Simulation summary

DFT (r2SCAN) predicts that an O vacancy with 2 F atoms added near the interface between orthorhombic HfO$_2$(100) and amorphous SiO$_2$ (0.3 Å into the orthorhombic HfO2 from interface 1) (remark: one site in one model; involves a charge at which the stack's own anions bond to each other; the same calculation in HSE06 missed its lab check) has an E$_t$ − E$_V$ (+2/0, o-HfO$_2$) of 0.61 eV.